Task: estimate the hybrid DFT (HSE06) result for the Co_i defect in zinc-blende ZnS (space group No. 216) (remark: a lower state may be missing; less sure for a partly filled d or f shell; the host's gap may be too narrow; this method missed its lab check).
Answer: transition level above valence band (+2/+1) 0.87 eV, transition level below conduction band (+2/+1) 2.50 eV, transition level above valence band (+1/0) 3.27 eV and transition level below conduction band (+1/0) 0.11 eV